compound; space group; case; method; remark; result
Ni4CaSi2; I4/mcm; -; r²SCAN; -; DOS near E_F (about ±0.4 eV) 0.574 states/eV per atom
Al4Ga3MgCa2; P-4m2; neutral aluminum-on-calcium antisite defect (AlCa), 30-site supercell; r²SCAN; -; DOS near E_F (about ±0.4 eV) 0.277 states/eV per atom
Zr3TaTe8; R-3m; -; optB88-vdW; -; DOS near E_F (about ±0.4 eV) 0.435 states/eV per atom
HfSi2; P21/m; -; vdW-DF2; -; DOS near E_F (about ±0.4 eV) 0.315 states/eV per atom
RuO2; Pa-3; yttrium-on-ruthenium substitution (YRu), 1 out of 8; r2SCAN+D3(BJ)-ATM; -; DOS near E_F (about ±0.4 eV) 0.564 states/eV per atom
PuOsB4; Cmmm; -; HSE06; not the ground state; "DOS near E_F (about ±0.4 eV) 0.117 states/eV per atom; spin polarisation near the Fermi level 21.48 %; largest local spin magnetic moment μ_spin 4.422 Bohr magnetons"
Ag3AsO4; P-43n; cadmium-on-silver substitution (CdAg), 1 out of 12; r2SCAN+rVV10; -; DOS near E_F (about ±0.4 eV) 0.049 states/eV per atom
NbSi4C5; I-4m2; -; SCAN+rVV10; -; DOS near E_F (about ±0.4 eV) 0.287 states/eV per atom
Nb2TiSi2; P4/mbm; germanium-on-silicon substitution (GeSi), 1 out of 12; HSE06; -; DOS near E_F (about ±0.4 eV) 0.241 states/eV per atom
Y2Rh3PdGa4; C222; -; r²SCAN; -; DOS near E_F (about ±0.4 eV) 0.538 states/eV per atom
Ta3Mo; Immm; neutral Ta vacancy (site 1 of 2), 36-atom cell; r²SCAN; -; DOS near E_F (about ±0.4 eV) 0.981 states/eV per atom
ZrS; P4/nmm; titanium-on-zirconium substitution (TiZr), 1 out of 16; r²SCAN; -; DOS near E_F (about ±0.4 eV) 0.587 states/eV per atom